Computed values

formula & space group & system & theory & remark & result \\
\hline
InGaZnO$_{4}$ (R3m) containing 1.4×10²¹ cm⁻³ of Re_Ga defects (11.1% of Ga sites) & - & Ga and Zn ordered into separate layers, periodic C$_{1h}$ impurity centers in the neutral charge state, lattice vectors from r2SCAN before doping, SOC off & LAK on r2SCAN geometries & not checked against measurements; another form is close in energy, and other methods may prefer it & doping-induced valence band edge shift (aligned at the host cores) -0.032 eV; unfolded spectral weight of the valence band maximum 90 %; Re character at the top of the valence band 1.1 %; E$_{v}$(minority spin) − E$_{v}$(majority spin) 0.039 eV \\
cation-codoped polar orthorhombic Hf$_{0.5}$Zr$_{0.5}$O$_{2}$ containing Al (12.5% of cation sites) and Mo (6.25% of cation sites) & - & no applied stress, one quasirandom Hf$_{13}$Zr$_{13}$Al$_{4}$Mo$_{2}$O$_{64}$ supercell, single-domain homogeneous reversal, Pbcm-mediated, O crossing from one side of the cation planes to the other & r2SCAN+rVV10 & this method missed its lab check; real films switch at far lower fields & forward intrinsic coercive field (maximum-slope estimate from the switching path) 14.3 MV/cm; E$_{c}$ (intrinsic, max. path slope, backward) 16.3 MV/cm \\
SiH$_{2}$Cl$_{2}$ on GaN(10$\bar{1}$0) with full NH$_{2}$ coverage of the top Ga atoms and full H coverage of the top N atoms (one per atom) & - & associative (non-dissociative) adsorption at 1.01 nm⁻² & HSE06-D3//r2SCAN+rVV10 & not checked against measurements & binding energy to the surface (negative if bound) -1.45 eV \\
CH3OH adsorbed on Hf/N-terminated HfN(100) & - & - & rev-vdW-DF2 & - & minimum adsorbate–surface O–Hf distance 2.33 Å; intra-adsorbate C–H bond length 1.10 Å; intra-adsorbate C–O bond length 1.45 Å; intra-adsorbate O–H bond length 0.98 Å \\
RuAl & Pm-3m & randomly placed Ti atoms on Al sites, 6.1 per 100 lattice sites, or 12% of the Al sites & LDA on PBEsol geometries & - & N(E$_{F}$) 0.78 states/(eV atom) \\
product adduct in the gas-phase ligand-exchange reaction of WOCl$_{4}$ with Ga(CH$_{3}$)$_{3}$ to give WO(CH$_{3}$)Cl$_{3}$ and Ga(CH$_{3}$)$_{2}$Cl & - & S = 0 & r2SCAN-D4//ωB97X-D3(BJ) & not checked against measurements & ΔH_298 with respect to the isolated reactants -100.4 kJ mol⁻¹ \\
monoclinic hafnium dioxide & P2$_{1}$/c, no. 14 & S–H complex (S$_\text{O}$–H$_\text{i}$), charge 0, spin 1/2, on the O site with 3 Hf at a mean 2.08 Å, about C1 symmetry, nucleus: H with 1 S at 1.84 Å and 2 Hf at 1.98 to 2.36 Å, part of the defect and with the most spin & r2SCAN on HSE06 geometries & this charge is never the stable one & isotropic component of the ¹H hyperfine tensor 664 MHz; electron–nuclear dipolar coupling A$_{dip}$ of ¹H (A∥ = A$_{iso}$ + 2A_dip) 8.04 MHz; N↑ − N↓ in the atom's Voronoi cell 0.365 electrons \\
amorphous hydrogenated silicon carbide (a-SiC:H) containing 42 at.% hydrogen (Si$_{40}$C$_{44}$H$_{60}$ model) & - & reaction Si-C + HCl → Si-Cl + H-C of one molecule with one Si-C bond, at one 1.89 Å Si–C bond chosen for a low-energy product, with the attacked Si bonded to 4 C and the leaving C bonded to 1 H and 3 Si at 84°, 113° and 116° to the bond & r2SCAN+rVV10 & barely checked against measurements; the glass is a bond-switching model; probably about 0.2 eV too low, to judge by coupled cluster on molecules & relative TS energy ΔE$_{TS}$ (w.r.t. the gas-phase reactant and guest-free glass) 1.53 eV; energy barrier relative to the most stable pre-reaction complex at the bond 1.48 eV \\